Calculated properties

The reaction O-[C3H9Si]* + Ir(MeCp)(chd) → O-Ir(chd)* + [C3H9Si]MeCp (Ir(MeCp)(chd) = (1,3-cyclohexadiene)(methylcyclopentadienyl)iridium) at a full inhibitor layer of (dimethylamino)trimethylsilane (bound by SiMe3(NMe2) + H* → SiC3H9* + C2H7N; 0.7 per nm²) on methylated amorphous SiO2 (a model of SiOCH), with 2.8 Si-CH3 and 1.4 OH per nm² (1.45 nm² cell) was studied in optB88-vdW//r2SCAN+rVV10 (remark: not checked against measurements; a higher saddle may lie on the way; one patch of a glass that a learned potential made; the slab may have a lower form), where its ETS relative to the separated reactants equals 2.43 eV and its transition-state energy relative to the adsorbed state equals 3.32 eV.

Within transition-state theory on rev-vdW-DF2//r2SCAN+rVV10, RuO4 adsorbed on a full inhibitor layer of octylphosphonic acid (bound by OctPO3H2 → PC8H18O3* + ½ H2; 5.0 per nm²), less one molecule per cell, on clean TiN(100) (cell footprint 1.78 nm², gas pressure set to 10 Pa) (remark: not checked against measurements; its electronic state is in doubt; with estimated vibrations) is found to have a base-10 logarithm of the equilibrium fractional coverage of the intact adsorbate at 250 °C, without reactions of 0.0.

Within transition-state theory on optB88-vdW//r2SCAN+rVV10, Si(NCO)4 adsorbed on a full inhibitor layer of butanethiol (bound by BuSH → C4H9S* + ½ H2; 6.1 per nm²) on clean (111) surface of copper (supercell area of 1.48 nm²) (remark: not checked against measurements; with estimated vibrations) is found to have a lg(k_des/s⁻¹), molecular desorption, T = 150 °C of 12.4.

Within transition-state theory on rev-vdW-DF2//r2SCAN+rVV10, RuO4 adsorbed on hydroxylated m-HfO2(-111) (2.3 terminal OH/nm², 2.3 bridging OH/nm²) (cell footprint 1.31 nm², gas pressure set to 10 Pa) (remark: not checked against measurements) is found to have a base-10 logarithm of the equilibrium fractional coverage of the intact adsorbate at 250 °C, without reactions of -4.2.

Within transition-state theory on r2SCAN+rVV10, MoCl5 adsorbed on a full inhibitor layer of butanethiol (bound by BuSH → C4H9S* + ½ H2; 6.1 per nm²), less one molecule per cell, on clean (110) surface of tungsten (supercell area of 1.48 nm²) (remark: not checked against measurements; it binds more strongly between the inhibitors; the adsorbed precursor is ionized, so this holds only at about one per cell; the reference layer relaxed to a lower form; with estimated vibrations) is found to have an Ea(molecular desorption, 400 °C) in the Arrhenius rate law of 2.05 eV, a log10 of the prefactor of molecular desorption in s⁻¹ at 400 °C of 16.8, a lg(k_des/s⁻¹), molecular desorption, T = 250 °C of -2.9, a lg(k_des/s⁻¹), molecular desorption, T = 400 °C of 1.5 and a lg(k_des/s⁻¹), molecular desorption, T = 550 °C of 4.3.

Bis(cyclopentadienyl)cobalt adsorbed on a full inhibitor layer of aniline (bound by aniline → C6H6N* + ½ H2; 1.9 per nm²), less one molecule per cell, on clean (0001) surface of ruthenium (supercell area of 1.57 nm²) was studied in transition-state theory on rev-vdW-DF2//r2SCAN+rVV10 (remark: not checked against measurements; with estimated vibrations), where its Ea(molecular desorption, 250 °C) in the Arrhenius rate law equals 1.35 eV, its lg(k_des/s⁻¹), molecular desorption, T = 150 °C equals 1.8, its lg(k_des/s⁻¹), molecular desorption, T = 250 °C equals 4.9 and its lg(k_des/s⁻¹), molecular desorption, T = 350 °C equals 6.9.